Computed values

Y4ScAlN6 [C2/m] | DFT-LDA (remark: doubtful: it includes the strain energy of another functional's geometry) | energy of mixing ΔE_mix (reference states: Y2ScN3 and Y2AlN3, both in space group Immm) 16.66 meV per atom